Computed values

AlN (aluminum nitride) (F4̄3m), (110) facet, 4.6 Å film | PBE | electron affinity 3.53 eV [measured: AlN (wurtzite, P63mc): electron affinity = 1.9 eV (298 K)]
InAlAsBi (R3m), (112̄0) facet, 11.2 Å film | PBE | electron affinity 4.18 eV
Al₂GaAs₃ (aluminum gallium arsenide) (Imm2), (010) facet, 18.3 Å film | PBE | electron affinity 4.16 eV
InGa2P3 (Cmc21), (110) surface, 3.9 Å film | r2SCAN | electron affinity 3.43 eV
ordered AlP₀.₄As₀.₆ (R3m), (112̄0) facet, 8.0 Å film | PBE | electron affinity 4.26 eV
Mo2S3Se (P21/m), sheet, 1 layer | HSE06@PBE (remark: doubtful) | electron affinity 3.97 eV
Li₃Al₂GaO₆ (lithium aluminum gallium oxide) (P31m), (101̄0) facet, 9.3 Å film | PW91 | electron affinity 3.98 eV
SnGeTe2 (Cm), (010) surface, 8.6 Å film | PBEsol | electron affinity 4.06 eV